hydroxylated α-quartz SiO$_2$(0001) with 9.7 geminal silanols per nm², etch step (*O)SiF3 + CF2(g) → SiF3-CF2-*O (CF2 inserting into the Si-O back bond; once the site has reacted with 1 HF), periodic surface cell, 1.44 nm² in area; r²SCAN+rVV10; transition-state Bader charge of the reacting O atom: -1.48 e; transition-state Bader charge of the reacting Si atom: 3.37 e; transition-state Bader charge of the reacting C atom: 1.18 e